Calculated properties

Task: estimate the PBEsol ΔSCF on HSE06 geometries result for a Hf atom (bonded to 5 O at 1.89 to 2.17 Å; 3.2 Å from the defect's centre; 2.2 Å into the amorphous HfO2 from the interface) at an O vacancy with 2 La in place of 2 Hf beside it (charge +2; 1.5 Å into the amorphous HfO2 from the interface) in a stack of amorphous HfO$_2$/amorphous In$_2$O$_3$ heterostructure (remark: atoms' shifts narrowly missed their lab check; one small model of the interface; includes a wider rearrangement of the stack; the frozen core made Hf's shifts 21% too large in test molecules).
Answer: Hf 4f binding energy shift relative to the average inside the defect-free amorphous HfO$_2$ -0.02 eV, Hf 4f ΔBE (initial-state part, ref. mean BE inside a-HfO$_2$ without the defect) -0.03 eV and Hf 4f final-state shift, referenced to the mean peak position in the interior of the pristine amorphous HfO$_2$ 0.01 eV

Task: estimate the rev-vdW-DF2 result for BHF adsorbed on Ir(100) (remark: some starts fell apart, so it may be short-lived).
Answer: d$_{min}$(B–Ir), adsorbate B to surface Ir 2.24 angstrom, B–H bond length in the adsorbate 1.22 angstrom and B–F bond length in the adsorbate 1.35 angstrom

Q: What does optB88-vdW//rev-vdW-DF2 give for Al(CH3CH(CH2)CH3)2Cl adsorbed on Al/Cu-terminated θ-CuAl2(101) (remark: the same calculation in rev-vdW-DF2 missed its lab check on binding energies)?
A: The ΔG of adsorption at 200 °C and a pressure of 10 Pa, harmonic adsorbate model is -0.25 eV, the ΔG of adsorption at 300 °C and a pressure of 10 Pa, harmonic adsorbate model is 0.03 eV and the ΔG of adsorption at 400 °C and a pressure of 10 Pa, harmonic adsorbate model is 0.32 eV.

Q: What does HSE06 hybrid DFT give for Fe on Dy's site in Dy2O3 (Ia-3) (on the 8a site with 6 O neighbours at a mean 2.28 Å)?
A: The d$_{min}$(Fe–O), q = +3 is 1.91 angstrom, the Fe displacement from the ideal lattice site, charge state +3 is 0.00 angstrom, the d$_{min}$(Fe–O), q = +2 is 1.91 angstrom, the Fe displacement from the ideal lattice site, charge state +2 is 0.00 angstrom, the d$_{min}$(Fe–O), q = +1 is 1.91 angstrom and the Fe displacement from the ideal lattice site, charge state +1 is 0.00 angstrom.

Q: What does r²SCAN+rVV10 give for the reaction InCH3(g) → InCH3* (adsorption of a growth species) on clean silicon (111) surface with a 2×2 array of adatoms (1.54 nm² cell) (remark: not checked against measurements; includes a rearrangement of the surface)?
A: The adsorption energy E$_{ads}$ (negative if bound) is -2.03 eV.

Task: estimate the r2SCAN meta-GGA result for interstitial hydrogen in amorphous indium gallium tin oxide (In:Ga:Sn = 4:1:1) (155-atom sample no. 5) (remark: a learned potential made the glass; the activation energy is too high, to judge by measurements on In-Ga-Zn oxides).
Answer: E$_m$ (long-range, from the deepest site), q = +1 1.47 eV

Q: What does LAK on r²SCAN geometries give for Zn2SnO4 (P4122) with H on 3.12% of the O sites (1.5×10²¹ cm⁻³) (periodic array of neutral dopants, site beside 3 Zn and 1 Sn, at the undoped r2SCAN lattice, site symmetry 1, no spin-orbit coupling) (remark: not checked against measurements; the Fermi level is uncertain)?
A: The ε$_F$ − ε$_c$ is 1.067 eV.

Q: What does HISS give for an O vacancy plus H close to the interface between orthorhombic-phase Hf$_{0.5}$Zr$_{0.5}$O$_2$(100) and amorphous SiO$_2$ (1.8 Å into the orthorhombic Hf0.5Zr0.5O2 from interface 2) (remark: one site in one model; the passivant doesn't stay bonded at the defect; its depth differs with its charge; not checked against measurements)?
A: The passivation reaction energy with H$_2$ molecules as atom reservoir (exothermic if negative), Fermi level at midgap of orthorhombic Hf$_{0.5}$Zr$_{0.5}$O$_2$ is -1.16 eV.

Q: What does r²SCAN+rVV10 give for the band of the antisymmetric C-H stretch of CH3 bonded to C (mixed with the antisymmetric C-H stretch of CH2 bonded to C and Zn; 3 modes per cell) at the reacting site after the step O-H* + ZnEt2 → O-ZnEt* + C2H6 on a-InGaZnO$_4$ (6.9 OH/nm²) (1.2 nm² cell) (remark: one small patch, and a learned potential made the glass; the product may have lower forms)?
A: The mean internuclear distance r of the bonds taking part in the stretch is 1.095 angstrom.

Task: estimate the PBEsol + harmonic transition-state theory on rescaled r²SCAN geometries and vibrations result for interstitial chlorine diffusion in orthorhombic molybdenum hemicarbide (Pbcn, #60) (in the slowest direction, along [010]) (remark: not checked against measurements; the lowest interstitial has a host atom off its site, which may take a high barrier to reach; in the undisturbed crystal it would dissolve less, bind to vacancies more strongly and perhaps move faster; the small cell strains the saddle, raising its energy; one saddle of the network is mostly a move of host atoms, with an assumed prefactor; most of the impurity would be trapped at vacancies, so a measured diffusivity would be lower; reaching this path from the most stable site may cost more).
Answer: log10 of the diffusion coefficient in m²/s at 100 °C -41.5, log10 of the diffusion coefficient in m²/s at 400 °C -25.9, log10 of the diffusion coefficient in m²/s at 800 °C -18.7, diffusion activation energy Q (from the slope of the Arrhenius plot at 400 °C) 2.58 eV and base-10 logarithm of the Arrhenius prefactor for diffusion in m²/s at 400 °C -6.6

Q: What does r2SCAN meta-GGA give for an extra Co atom in amorphous WO3 (mean over cells' lowest sites) (remark: not checked against measurements; a learned potential made the glass)?
A: The transition level ε(3+/2+) measured from the VBM is 0.97 eV.

Task: estimate the HISS + transition-state theory with r²SCAN prefactors result for an O vacancy in amorphous In-Ga-Mg oxide (In:Ga:Mg = 1:1:1) (mean over sites) (remark: a learned potential made the glass; not checked against measurements).
Answer: log10 vacancy hopping rate [s⁻¹], lowest-E$_a$ jump, charge +2, 100 °C 3.8, log10 vacancy hopping rate [s⁻¹], lowest-E$_a$ jump, charge +2, 250 °C 6.5 and log10 vacancy hopping rate [s⁻¹], lowest-E$_a$ jump, charge +2, 400 °C 7.9

Task: estimate the rev-vdW-DF2 result for the band of the C-H stretch of CH3 bonded to N (the higher in wavenumber of 2 such; one mode per cell) at the reacting site after the step SiMe3(NMe2) → SiMe3* + NMe2* on Ru(0001)-(2×2)-O (hcp hollow, 1/4 ML) (1.0 nm² cell) (remark: the product may have lower forms).
Answer: mean internuclear distance r of the bonds taking part in the stretch 1.107 angstrom

Task: estimate the HSE06+rVV10 on r²SCAN+rVV10 geometries result for Sc single atom + V_S(top) + V_S(bottom), nearest pair, in free-standing 1T-ZrS$_2$ monolayer (remark: not checked against measurements; may not be converged; the empty opening is metastable; a trap on the path costs more to leave; the highest hop lies on one face, not in the crossing).
Answer: cross-layer diffusion barrier starting at the landing site 1.09 eV

Task: estimate the DFT (PBEsol) result for amorphous Ti30Si45N25 (melt-quenched) (remark: a learned potential made the glass).
Answer: typical nearest-neighbor distance r$_{NN}$ among N atoms 2.70 angstrom, typical d(N–nearest Ti) 1.99 angstrom, typical d(N–nearest Si) 1.80 angstrom, typical nearest-neighbor distance r$_{NN}$ among Ti atoms 2.86 angstrom, typical d(Ti–nearest Si) 2.59 angstrom and typical nearest-neighbor distance r$_{NN}$ among Si atoms 2.39 angstrom

Q: What does DFT (PBEsol) give for migration of the Zr$_{\mathrm{Ta}}$–v$_{\mathrm{Ta}}$ pair in body-centered cubic elemental tantalum (path: the lowest for long-range travel)?
A: The migration barrier E$_m$ is 0.81 eV.

Q: What does r2SCAN meta-GGA give for a substitutional iron impurity at the lanthanum site in A-lanthanum sesquioxide (net spin 6 μB at charge +3 and 7 μB at charge +2, in a metastable form at charge +3) (remark: the same atoms are lower as another defect; may be a broken-symmetry spin state; the spin is unsure; a lower electronic state was found; the host also self-traps holes; such energies were too low in their lab check)?
A: The vertical excitation energy from the VBM to the defect level, initial charge state +3 is 1.45 eV.

Task: estimate the r²SCAN ΔSCF on HSE06 geometries result for an O atom (bonded to 2 Si at 1.60 to 1.68 Å with an angle of 146°; 2.5 Å from the defect's centre; at the Si/SiO2 interface at the channel's upper face) at interstitial H (charge +1; 0.9 Å into the Si from the Si/SiO2 interface at the channel's upper face) in a stack of ZrO$_2$/SiO$_2$ bilayer on (001) silicon (remark: atoms' shifts narrowly missed their lab check; one small model of the interface).
Answer: O 1s binding energy shift with respect to the average peak position within the amorphous SiO$_2$ on top of the channel without the defect -0.05 eV

Task: estimate the HSE06 on r²SCAN geometries result for a Ga atom (bonded to 4 O; 1.92 Å from the defect) at an O vacancy (charge +2; the missing O was bonded to 1 Ga and 2 Zn; nearest metals Zn at 1.8 Å, Ga at 1.9 Å, Zn at 2.2 Å, Ga at 3.1 Å and Zn at 3.4 Å) in amorphous gallium zinc oxide with an atomic Ga:Zn ratio of 1:2 (remark: such values missed their lab check; a learned potential made the glass; includes a lasting rearrangement of the glass).
Answer: ⁷¹Ga quadrupolar coupling constant C_Q -31.1 MHz

Task: estimate the r²SCAN with half a core hole result for an O atom (neighbours Ga at 1.87 Å (which has 4 O), Ga at 1.88 Å (4 O), Ga at 1.97 Å (4 O)) in amorphous indium gallium oxide with an atomic In:Ga ratio of 1:2 (defect-free, quenched sample 8, 1 eV broadening, energy scale calibrated to ZnO's measured peak) (remark: such values missed their lab check; a learned potential made the glass).
Answer: photon energy at which the O K-edge absorption cross section first reaches 0.25 Mb 533.24 eV, absorption-weighted mean photon energy ⟨E⟩ at the O K edge from 528 to 548 eV 538.97 eV, O K-edge NEXAFS peak position (1st of 2) 536.5 eV and energy of the 2nd of 2 maxima in the oxygen K-edge X-ray absorption spectrum 546.1 eV

Q: What does rev-vdW-DF2//r²SCAN+rVV10 give for the reaction Zr(OiPr)4* → Zr vacancy + Zr(OiPr)4(g) at a top Zr atom (originally bonded to 6 F; already out on the surface, 6.4 Å from its lattice site) on fluorinated ($\bar{1}$11) facet of m-ZrO$_2$ carrying 18.0 F per square nanometre (in a rebuilt form of the surface, 1.33 nm² cell) (remark: not checked against measurements; includes a rearrangement of the surface; the surface has many rebuilt forms, and lower ones may exist; the surface is metastable, as it has a lower form)?
A: The etch product desorption energy is 3.38 eV.

Q: What does r²SCAN+rVV10 give for a loss peak (mostly the antisymmetric deformation of CH3 bonded to N) in the infrared difference spectrum (after less before, reacting groups only, field normal to the surface, 20 cm-1 line width) of the step NMe2* + H* → HNMe2 (earlier: HNMe2 dissociates at a bond to H) on clean Rh(111) (1.0 nm² cell) (remark: not checked against measurements; the product may have lower forms)?
A: The I$_{IR}$ lost per cell (one line of equal height) is 4.0 km/mol.

Q: What does B2GP-PLYP-D3(BJ)//ωB97X-D3(BJ) give for e + Cr(CO)$_5$(N$_2$) → N$_2$ + Cr(CO)$_5$+ + 2e (dissociative ionization, gas phase) (remark: this method's mean absolute error is over its lab check's limit; a ground state's spin is unsure)?
A: The 0 K thermochemical limit for the reaction is 9.97 eV.

Q: What does DFT (PBEsol) give for the band of the Si-O stretch of OH bonded to Hf and Si (one mode per cell) at the reacting site before the step O-HfCl3* + H2O → O-HfCl2(OH)* + HCl (earlier: HfCl4 binds at O-H and loses Cl as HCl) on (101)-oriented alpha-cristobalite SiO$_2$ with 4.9 Q3 Si-OH surface sites per nm² (1.6 nm² cell) (remark: not checked against measurements; less sure, as it couples to atoms that were held; rough, from few k-points)?
A: The per-cell infrared absorption intensity summed over x and y in the surface plane is 490 km/mol.